Simulation summary

Ti(CH3CH(CH2)CH3)(N(CH3)2)2Cl adsorbed on Al-terminated γ-TiAl(110)
functional: rev-vdW-DF2
shortest Ti–Al bond length between adsorbate and surface: 2.78 Å
minimum Ti-Ti bond length between adsorbate and surface: 2.79 Å
shortest C–Al bond length between adsorbate and surface: 2.24 Å
shortest N–Al bond length between adsorbate and surface: 1.95 Å
shortest Cl–Al bond length between adsorbate and surface: 2.44 Å
Ti–C bond distance in the adsorbate: 2.25 Å

TiBr adsorbed on Al-terminated Al3Ti(110)
functional: rev-vdW-DF2
remark: the program warned about an electronic state
shortest Ti–Al bond length between adsorbate and surface: 2.63 Å
Ti–Br bond distance in the adsorbate: 2.37 Å